First-principles data

Calculations on HgCd5O6 in C2/m with r2SCAN meta-GGA yield a free path beyond which half of the heat is carried at 300 K by the Boltzmann equation in r2SCAN of 25.7 nm and a share of the heat-carrying phonons' scattering that is by four-phonon collisions at 300 K by the Boltzmann equation in r2SCAN of 10.7 %.